Computed values

With RPBE//rev-vdW-DF2, we obtain for Al(CH3CH(CH2)CH3)3 adsorbed on Al/Ni-terminated NiAl(110) precovered with 12.2 Al per nm² (1.64 nm² cell) (remark: the same calculation in rev-vdW-DF2 missed its lab check on clean surfaces; an adsorbed state may be short-lived) a ΔΔE_ads vs. clean surface (positive = weaker binding) of -0.16 eV.
Calculations on Ru(Me-amd)2(CO)2 adsorbed on Ru(10-15) precovered with 5.9 CO per nm² (1.69 nm² cell, Me-amd: N,N'-dimethylacetamidinate) with rev-vdW-DF2 (remark: this method missed its lab check on clean surfaces; an adsorbed state may be short-lived) yield a ΔΔE_ads vs. clean surface (positive = weaker binding) of 0.48 eV.
With optB88-vdW//rev-vdW-DF2, we obtain for O3 adsorbed on Ir(111) precovered with 9.7 O per nm² (1.03 nm² cell) (remark: the same calculation in rev-vdW-DF2 missed its lab check on clean surfaces; the layer rearranges into a higher form than its reference, and a lower one may exist; it may split as it lands; an adsorbed state may be short-lived; the search may have missed a lower arrangement of the layer) a ΔΔE_ads vs. clean surface (positive = weaker binding) of 1.10 eV.
With rev-vdW-DF2, we obtain for adsorbed CH2OH on Mo(110) (cyclopentadienyl precoverage 2.3 nm⁻²) (1.75 nm² cell) (remark: this method missed its lab check on clean surfaces; the clean surface's cell may differ in width) a ΔΔE_ads vs. clean surface (positive = weaker binding) of 0.15 eV.
Calculations on adsorbed MoCl5 on tetragonal MoSi2(112) (Si termination, Si precoverage 16.9 nm⁻²) (1.24 nm² cell) with optB88-vdW//rev-vdW-DF2 (remark: the same calculation in rev-vdW-DF2 missed its lab check on clean surfaces; the surface itself rearranges; the layer rearranges into a lower form than its reference; an adsorbed state may be short-lived; the layer has a lower arrangement that the search missed) yield a ΔΔE_ads vs. clean surface (positive = weaker binding) of 0.26 eV.
With rev-vdW-DF2, we obtain for RhCp(CO)2 adsorbed on Rh(111) precovered with 1.9 (Cp) per nm² (1.57 nm² cell) (remark: this method missed its lab check on clean surfaces; it may split as it lands) a ΔΔE_ads vs. clean surface (positive = weaker binding) of 0.01 eV.
Calculations on CoCl adsorbed on Co/Si-terminated CoSi(100) precovered with 15.4 Si per nm² (1.56 nm² cell) with RPBE//rev-vdW-DF2 (remark: the same calculation in rev-vdW-DF2 missed its lab check on clean surfaces; the surface itself rearranges; the layer rearranges into a higher form than its reference, and a lower one may exist; an adsorbed state may be short-lived; the layer is metastable; the clean surface's cell may differ in width) yield a ΔΔE_ads vs. clean surface (positive = weaker binding) of -0.30 eV.
Calculations on Ni(iPr-amd)2 adsorbed on Ni/Si-terminated NiSi(111) precovered with 2.6 H per nm² (1.54 nm² cell, iPr-amd: N,N'-diisopropylacetamidinate) with rev-vdW-DF2 (remark: this method missed its lab check on clean surfaces; the surface itself rearranges; the layer rearranges into a higher form than its reference, and a lower one may exist; it binds differently on the clean surface) yield a ΔΔE_ads vs. clean surface (positive = weaker binding) of 0.63 eV.
With RPBE//rev-vdW-DF2, we obtain for Cu(acac)2 adsorbed on Al-terminated θ-CuAl2(001) precovered with 1.6 CH3CH(CH2)CH3 per nm² (1.83 nm² cell, acac: acetylacetonate) (remark: the same calculation in rev-vdW-DF2 missed its lab check on clean surfaces; a bond is so stretched that an adsorbate may be little more than its pieces; the layer rearranges into a lower form than its reference; a pose with a barely broken bond is lower; an adsorbed state may be short-lived; it may split as it lands; it binds differently on the clean surface) a ΔΔE_ads vs. clean surface (positive = weaker binding) of 0.36 eV.